DFT results

HSEsol run on orthorhombic BiNiTe in Pmn21, (100) slab, 11.9 Å thick layer (remark: doubtful: it includes the strain energy of another functional's geometry) finished: surface energy = 0.68 J/m2
PET-MAD-S 1.6 (machine-learned potential) run on orthorhombic ordered Cd0.5Zn0.5S0.75Se0.25 in Fmm2, V(S)^0 (site 2 of 2), 32-atom cell, chemical potentials of the pure elements finished: formation energy = 3.18 eV
HSE06 hybrid DFT run on triclinic Al3Ba2 in P-1, V(Al)^0 (site 2 of 2), 30-atom cell, Ba-rich growth conditions (remark: doubtful: it includes the strain energy of another functional's geometry) finished: formation energy = 0.33 eV
DFT (PBEsol) run on Ti3MoSi4 in Pmmm, neutral C interstitial, 32-atom cell finished: density of states within about 0.4 eV of the Fermi level = 0.609 states/eV per atom
DFT (PBEsol) run on GaIn2Mg3Ca3, (10-10) film, approximately 14 Å thick, indexed in the ordered unit cell, with Ba on the outermost Ca sites finished: mean distance to the nearest neighbour = 3.017 Å, height between the outermost atoms = 13.20 Å, distance from a replaced site to the nearest atom of the rest of the film = 3.436 Å
r2SCAN+D4 run on Ga2AlBAs4 in R3m, (11-20) surface, 9.6 Å film finished: ionization potential = 5.20 eV
DFT-LDA run on tetragonal Bi2O2Te in I4/mmm, In(Bi), 25% In doping finished: calculated gap between filled and empty levels = 0.000 eV
DFT (PBEsol) run on tetragonal RhTi2 in I4/mmm, Na(Ti), 1 of 18 replaced finished: density of states within about 0.4 eV of the Fermi level = 0.822 states/eV per atom
DFT-LDA run on Mo2GaC in R3m, N substituting for C, 1 in 7 finished: density of states within about 0.4 eV of the Fermi level = 0.596 states/eV per atom
DFT (PBEsol) run on rhombohedral Cu3Pt3Co in R3m (remark: without LO-TO splitting) finished: highest zone-center phonon = 275 cm-1
r2SCAN+D3(BJ)-ATM run on hexagonal Cu2Ti in P6/mmm, (10-10) slab, 10.9 Å thick layer finished: density of states within about 0.2 eV of the Fermi level = 0.746 states/eV per atom
DFT-LDA run on trigonal TiSi7C8 in P3m1, N(C) (site 4 of 8), 12.5% N doping (remark: doubtful) finished: net spin moment of the cell = 0.111 μB, largest spin moment on one atom = 0.068 μB
DD-RSH-CAM+SOC run on phenacite-type Zn2GeO4 finished: calculated band gap = 6.20 eV [experiment: band gap 4.68 eV]
vdW-DF2 run on monoclinic VMoTe4 in Cm, sheet, 3 layers thick finished: density of states within about 0.2 eV of the Fermi level = 0.513 states/eV per atom
r2SCAN+D3(BJ) run on monoclinic Sb8Se3 in C2/m, V(Sb)^0 (site 3 of 4), 44-atom simulation cell finished: mean outward shift of the defect site's first shell of neighbours = 0.063 Å, largest shift of a host atom = 0.282 Å
vdW-DF2 run on RuS in P4/nmm, sheet, 2 layers finished: work function = 5.07 eV